TlOCl, sulfur substituting for chlorine (SCl) in a sheet, 1 out of 8 by MACE-MPA-0 (machine-learned potential) => substitutional energy 2.0 eV
Ni₃Sn intermetallic (Pmmn) by PBEsol => density of states within about 0.4 eV of the Fermi energy 0.872 states/eV per atom
Zn₂SiO₄ (I4̄2d), silver substituting for silicon (AgSi), 1 out of 8 by PET-OMat-S (machine-learned potential) => substitutional energy 11.4 eV
CdHg3ZnSe5 (Imm2), (010) surface, 8.5 Å film by r2SCAN => specific surface energy 0.2 J/m²
IrRh₃ intermetallic (Pmmm), (110)-oriented surface, 6.6 Å thick by r²SCAN+SOC => specific surface energy 2.3 J/m²
Au₉CuIn₂ intermetallic (P4/mmm), cobalt substituting for gold (CoAu) (site 4 of 4), 1 out of 18 by r2SCAN => density of states within about 0.4 eV of the Fermi energy 0.314 states/eV per atom, spin polarization near the Fermi level -4.98 %, max. atomic spin moment ms 1.951 μ_B
MgGeSbAs (I2₁2₁2₁) by r2SCAN => arithmetic mean of the Voigt and Reuss shear moduli 24.62 GPa, polycrystalline Young's modulus (Hill) 63.62 GPa, Poisson's ratio νH in the Hill approximation 0.292, longitudinal acoustic velocity (polycrystalline average) 4.376 km s⁻¹, polycrystalline transverse sound velocity 2.372 km s⁻¹, Debye temperature (elastic) 259.9 K
YMn2PN (Cmcm) by PBEsol => density of states within about 0.4 eV of the Fermi energy 0.772 states/eV per atom, spin polarization near the Fermi level -15.11 %, max. atomic spin moment ms 0.493 μ_B